BiSbTe3 (#166), -1.5% uniaxial strain parallel to [1-100]
functional: PET-OMAD-S+D3(BJ) (machine-learned potential)
volume: 30.4 Å³/atom